Calculated properties

r²SCAN predicts that BaPt2O4 (No. 2) (non-spin-polarized) has a calculated minimum direct band gap of 0.85 eV.